DFT results

| Crystal | Symmetry | Method | CIE L* | Redness (a*) | b* (CIELAB color) | C*_ab |
|---|---|---|---|---|---|---|
| La4CuGa | P21/m | r2SCAN meta-GGA | 85 | -1 | 5 | 5 |